At the r²SCAN+U level, monoclinic MgMnTi(PO₄)₃ (Cc) shows a ΔHf of -2.68 eV atom⁻¹. At the DFT-r2SCAN level, cubic HfTaCo₄ (F4̄3m) shows a ΔHf of -0.15 eV atom⁻¹. At the r²SCAN+rVV10 level, rhombohedral Y₈Si₃Te₄S (R3̄m) shows a ΔHf of -1.51 eV atom⁻¹. At the DFT-r2SCAN level, HoPtF7 (P21/c) shows a ΔHf of -2.87 eV atom⁻¹.